Calculated properties

compound  space group  case  method  remark  DFT-r2SCAN energy of side-by-side H₂ dissociation products [eV]
Li-Ni-Bi compound LiNiBi  F4̄3m, cubic  (111) facet  DFT (r2SCAN)  on the Li side of (111), next to Li and Ni  -0.72
GaSn2Sb  I-42d  (001) surface  DFT (r2SCAN)  on the GaSb side of (001), next to Ga and Sb  0.12
Ni2Cu2Zn3Sn  P63/mmc  (0001) surface  DFT (r2SCAN)  on (0001), next to Ni and Zn  -0.23
Y-Mg compound YMg₇  Cmcm, orthorhombic  (001) facet  DFT (r2SCAN)  on (001), next to Mg and Y  -1.29
La₆SiTe₅  P3̄m1, trigonal  (011̄4) facet  DFT (r2SCAN)  on (01−14), next to La and Si  -0.55
NiRhCu₂ZnAl₃  R3m, rhombohedral  (0001) facet  DFT (r2SCAN)  on the first side of (0001), next to Cu and Zn  -0.37
MoRe₂As₇ (molybdenum rhenium arsenide)  Cmce, orthorhombic  (113) facet  DFT (r2SCAN)  on (113), next to Mo  -0.38
Ni2CuSn  Fm-3m  (110) surface  DFT (r2SCAN)  on (110), next to Cu and Ni  -0.60
Mg2Zn5O7  Cc  (010) surface  DFT (r2SCAN)  on (010), next to O and Zn  -0.38
Hf₃Hg₂C₂ (hafnium mercury carbide)  R3̄m, rhombohedral  (0001) facet  DFT (r2SCAN)  on (0001), next to Hf  -0.58
IrInSn  F-43m  (111) surface  DFT (r2SCAN)  on the In side of (111), next to Ir  -0.68
famatinite Cu₃SbS₄  -  (102) facet  DFT (r2SCAN)  on (102), next to S  -0.45